First-principles data

titanium nitride (TiN) (Fm-3m) (sheared along [1-10] on the (110) plane with hydrostatic pressure held at 8 GPa, remaining stresses relaxed, stress and strain referenced to the hydrostatically compressed crystal) was studied in r2SCAN (remark: past the first instability in r2SCAN), where its enthalpy change on shearing to 14% strain at constant pressure equals 142.2 meV per atom, its enthalpy change on shearing to 17.5% strain at constant pressure equals 210.0 meV per atom, its enthalpy change on shearing to 21% strain at constant pressure equals 281.3 meV per atom, its enthalpy change on shearing to 24.5% strain at constant pressure equals 352.9 meV per atom and its enthalpy change on shearing to 28% strain at constant pressure equals 422.7 meV per atom.

tantalum (Ta) (Im-3m) (uniaxial tension along [111] superimposed on a constant hydrostatic pressure of 4 GPa, other stress components relaxed, stress and strain relative to the hydrostatic state) was studied in r2SCAN (remark: the structure may change to another form before the highest stress), where its strain enthalpy at 9.4% tensile strain equals 83.2 meV per atom, its strain enthalpy at 10% tensile strain equals 91.4 meV per atom, its strain enthalpy at 12.5% tensile strain equals 126.7 meV per atom, its strain enthalpy at 15% tensile strain equals 168.2 meV per atom, its strain enthalpy at 17.5% tensile strain equals 216.5 meV per atom and its strain enthalpy at 20% tensile strain equals 270.8 meV per atom.

Within r2SCAN, ruthenium aluminide (RuAl) (Pm-3m) (sheared along [001] on the (110) plane with hydrostatic pressure held at 8 GPa, remaining stresses relaxed, stress and strain referenced to the hydrostatically compressed crystal) (remark: run without spin, though a magnetic state lies lower at the highest stress) is found to have an enthalpy change on shearing to 1.4% strain at constant pressure of 1.2 meV per atom, an enthalpy change on shearing to 3.5% strain at constant pressure of 7.2 meV per atom, an enthalpy change on shearing to 7% strain at constant pressure of 28.6 meV per atom, an enthalpy change on shearing to 10.5% strain at constant pressure of 62.7 meV per atom, an enthalpy change on shearing to 14% strain at constant pressure of 107.4 meV per atom and an enthalpy change on shearing to 17.5% strain at constant pressure of 159.6 meV per atom.

silicon (Si) (Fd-3m) (uniaxial tension along [111] superimposed on a constant hydrostatic pressure of 8 GPa, other stress components relaxed, stress and strain relative to the hydrostatic state) was studied in r2SCAN, where its strain enthalpy at 1% tensile strain equals 1.3 meV per atom, its strain enthalpy at 2.5% tensile strain equals 7.7 meV per atom, its strain enthalpy at 5% tensile strain equals 30.4 meV per atom, its strain enthalpy at 7.5% tensile strain equals 67.1 meV per atom, its strain enthalpy at 10% tensile strain equals 116.7 meV per atom and its strain enthalpy at 12.5% tensile strain equals 177.4 meV per atom.

Within r2SCAN, carbon (C) (Fd-3m) (uniaxial tension along [100] superimposed on a constant hydrostatic pressure of 8 GPa, other stress components relaxed, stress and strain relative to the hydrostatic state) is found to have a strain enthalpy at 1% tensile strain of 1.9 meV per atom, a strain enthalpy at 2.5% tensile strain of 11.9 meV per atom, a strain enthalpy at 5% tensile strain of 46.9 meV per atom, a strain enthalpy at 7.5% tensile strain of 103.8 meV per atom, a strain enthalpy at 10% tensile strain of 181.2 meV per atom and a strain enthalpy at 12.5% tensile strain of 277.7 meV per atom.

TaN (P-6m2) (WC-type structure, under a constant hydrostatic pressure of 4 GPa, in tension along [0001], other stresses relaxed, stress and strain counted from the hydrostatic state) was studied in r2SCAN (remark: past the first instability in r2SCAN), where its strain enthalpy at 17.5% tensile strain equals 643.2 meV per atom, its strain enthalpy at 20% tensile strain equals 809.6 meV per atom, its strain enthalpy at 22.5% tensile strain equals 987.2 meV per atom, its strain enthalpy at 25% tensile strain equals 1174.0 meV per atom, its strain enthalpy at 27.5% tensile strain equals 1367.9 meV per atom and its strain enthalpy at 30% tensile strain equals 1566.8 meV per atom.

gallium arsenide (GaAs) (F-43m) ([111] tensile test under a steady hydrostatic tensile preload of 2 GPa, otherwise free to deform, stress and strain zeroed after preloading) was studied in r2SCAN, where its strain enthalpy at 1% tensile strain equals 1.0 meV per atom, its strain enthalpy at 2.5% tensile strain equals 5.8 meV per atom, its strain enthalpy at 5% tensile strain equals 22.3 meV per atom, its strain enthalpy at 7.5% tensile strain equals 47.8 meV per atom, its strain enthalpy at 10% tensile strain equals 80.4 meV per atom and its strain enthalpy at 12.5% tensile strain equals 117.4 meV per atom.

Within r2SCAN, nickel monoaluminide (NiAl) (Pm-3m) (uniaxial tension along [111] superimposed on a constant hydrostatic pressure of 4 GPa, other stress components relaxed, stress and strain relative to the hydrostatic state) is found to have a strain enthalpy at 1% tensile strain of 1.2 meV per atom, a strain enthalpy at 2.5% tensile strain of 7.1 meV per atom, a strain enthalpy at 5% tensile strain of 26.2 meV per atom, a strain enthalpy at 7.5% tensile strain of 54.7 meV per atom, a strain enthalpy at 10% tensile strain of 90.1 meV per atom and a strain enthalpy at 12.5% tensile strain of 130.4 meV per atom.

Within r2SCAN, iridium (Ir) (Fm-3m) (uniaxial tension along [111] superimposed on a constant hydrostatic pressure of 4 GPa, other stress components relaxed, stress and strain relative to the hydrostatic state) (remark: past the first instability in r2SCAN) is found to have a strain enthalpy at 10% tensile strain of 232.5 meV per atom, a strain enthalpy at 12.5% tensile strain of 336.4 meV per atom, a strain enthalpy at 15% tensile strain of 445.9 meV per atom, a strain enthalpy at 17.5% tensile strain of 557.3 meV per atom, a strain enthalpy at 20% tensile strain of 668.4 meV per atom and a strain enthalpy at 22.5% tensile strain of 777.1 meV per atom.

InP (F-43m) (under a constant hydrostatic pressure of 8 GPa, in shear on (111) along [11-2], other stresses relaxed, stress and strain counted from the hydrostatic state) was studied in r2SCAN, where its enthalpy change on shearing to 1.4% strain at constant pressure equals 0.3 meV per atom, its enthalpy change on shearing to 3.5% strain at constant pressure equals 2.1 meV per atom, its enthalpy change on shearing to 7% strain at constant pressure equals 8.0 meV per atom, its enthalpy change on shearing to 10.5% strain at constant pressure equals 17.0 meV per atom, its enthalpy change on shearing to 14% strain at constant pressure equals 28.7 meV per atom and its enthalpy change on shearing to 17.5% strain at constant pressure equals 42.2 meV per atom.

tungsten disilicide (WSi2) (I4/mmm) (C11b phase, sheared on the (110) plane in the [1-11] direction with the other stresses relaxed, hydrostatic pressure fixed at 8 GPa, stress and strain measured from the hydrostatically loaded state) was studied in r2SCAN, where its enthalpy change on shearing to 21% strain at constant pressure equals 333.4 meV per atom, its enthalpy change on shearing to 24.5% strain at constant pressure equals 426.4 meV per atom and its enthalpy change on shearing to 28% strain at constant pressure equals 518.6 meV per atom.

aluminum (Al) (Fm-3m) ([111] tensile test under a steady hydrostatic tensile preload of 2 GPa, otherwise free to deform, stress and strain zeroed after preloading) was studied in r2SCAN, where its strain enthalpy at 1% tensile strain equals 0.6 meV per atom, its strain enthalpy at 2.5% tensile strain equals 3.3 meV per atom, its strain enthalpy at 5% tensile strain equals 12.1 meV per atom, its strain enthalpy at 7.5% tensile strain equals 25.6 meV per atom, its strain enthalpy at 10% tensile strain equals 42.9 meV per atom and its strain enthalpy at 12.5% tensile strain equals 63.0 meV per atom.

Within r2SCAN, gallium nitride (GaN) (P63mc) (wurtzite-type, shear along [1-100] on (0001) superimposed on a constant 4 GPa hydrostatic pressure, other stresses relaxed, stress and strain excluding the hydrostatic preload) is found to have an enthalpy change on shearing to 21% strain at constant pressure of 139.1 meV per atom, an enthalpy change on shearing to 24.5% strain at constant pressure of 184.5 meV per atom, an enthalpy change on shearing to 28% strain at constant pressure of 233.6 meV per atom, an enthalpy change on shearing to 31.5% strain at constant pressure of 285.0 meV per atom, an enthalpy change on shearing to 33% strain at constant pressure of 306.8 meV per atom and an enthalpy change on shearing to 35% strain at constant pressure of 336.4 meV per atom.

rhodium (Rh) (Fm-3m) (uniaxial tension along [100] superimposed on a constant hydrostatic pressure of 4 GPa, other stress components relaxed, stress and strain relative to the hydrostatic state) was studied in r2SCAN (remark: run without spin, though a magnetic state lies lower at the highest stress; past the first instability in r2SCAN), where its strain enthalpy at 27.5% tensile strain equals 605.9 meV per atom, its strain enthalpy at 30% tensile strain equals 679.3 meV per atom, its strain enthalpy at 32.5% tensile strain equals 752.5 meV per atom, its strain enthalpy at 35% tensile strain equals 824.9 meV per atom and its strain enthalpy at 37.5% tensile strain equals 896.2 meV per atom.

cobalt (Co) (P63/mmc) (uniaxial tension along [2-1-10] superimposed on a constant hydrostatic pressure of 8 GPa, other stress components relaxed, stress and strain relative to the hydrostatic state) was studied in PBEsol, where its strain enthalpy at 10% tensile strain equals 65.2 meV per atom.

Within r2SCAN, CoSi2 (Fm-3m) (fluorite-type structure, under a constant hydrostatic pressure of 8 GPa, in tension along [111], other stresses relaxed, stress and strain counted from the hydrostatic state) (remark: the structure may change to another form before the highest stress; past the first instability in r2SCAN) is found to have a strain enthalpy at 25% tensile strain of 366.2 meV per atom, a strain enthalpy at 27.5% tensile strain of 433.1 meV per atom, a strain enthalpy at 30% tensile strain of 502.2 meV per atom, a strain enthalpy at 32.5% tensile strain of 572.4 meV per atom and a strain enthalpy at 35% tensile strain of 641.3 meV per atom.

Within r2SCAN, germanium (Ge) (Fd-3m) ([111] tensile test under a steady hydrostatic tensile preload of 2 GPa, otherwise free to deform, stress and strain zeroed after preloading) is found to have a strain enthalpy at 1% tensile strain of 1.1 meV per atom, a strain enthalpy at 2.5% tensile strain of 6.4 meV per atom, a strain enthalpy at 5% tensile strain of 24.1 meV per atom, a strain enthalpy at 7.5% tensile strain of 51.3 meV per atom, a strain enthalpy at 10% tensile strain of 85.9 meV per atom and a strain enthalpy at 12.5% tensile strain of 126.1 meV per atom.

tungsten (W) (Im-3m) (uniaxial tension along [111] superimposed on a constant hydrostatic pressure of 8 GPa, other stress components relaxed, stress and strain relative to the hydrostatic state) was studied in r2SCAN, where its strain enthalpy at 15% tensile strain equals 300.8 meV per atom, its strain enthalpy at 17.5% tensile strain equals 387.1 meV per atom, its strain enthalpy at 20% tensile strain equals 479.8 meV per atom, its strain enthalpy at 22.5% tensile strain equals 577.5 meV per atom, its strain enthalpy at 25% tensile strain equals 678.0 meV per atom and its strain enthalpy at 27.5% tensile strain equals 777.7 meV per atom.

Within r2SCAN, copper (Cu) (Fm-3m) (constant hydrostatic P = −2 GPa, (111)[11-2] shear, other σij relaxed, stress and strain referenced to the state under P alone) is found to have an enthalpy change on shearing to 1.4% strain at constant pressure of 0.3 meV per atom, an enthalpy change on shearing to 3.5% strain at constant pressure of 1.5 meV per atom, an enthalpy change on shearing to 7% strain at constant pressure of 5.3 meV per atom, an enthalpy change on shearing to 10.5% strain at constant pressure of 10.5 meV per atom, an enthalpy change on shearing to 11.4% strain at constant pressure of 11.9 meV per atom and an enthalpy change on shearing to 12.2% strain at constant pressure of 13.2 meV per atom.

Within r2SCAN, ruthenium (Ru) (P63/mmc) ([0001] tensile test under a steady hydrostatic tensile preload of 2 GPa, otherwise free to deform, stress and strain zeroed after preloading) (remark: past the first instability in r2SCAN) is found to have a strain enthalpy at 22.5% tensile strain of 697.9 meV per atom.

MoSi2 (I4/mmm) (C11b structure, under a constant hydrostatic tension of 2 GPa, in tension along [001], other stresses relaxed, stress and strain counted from the hydrostatic state) was studied in r2SCAN (remark: past the first instability in r2SCAN), where its strain enthalpy at 10% tensile strain equals 151.5 meV per atom, its strain enthalpy at 12.5% tensile strain equals 217.4 meV per atom, its strain enthalpy at 15% tensile strain equals 287.6 meV per atom, its strain enthalpy at 17.5% tensile strain equals 359.8 meV per atom, its strain enthalpy at 20% tensile strain equals 431.7 meV per atom and its strain enthalpy at 22.5% tensile strain equals 501.0 meV per atom.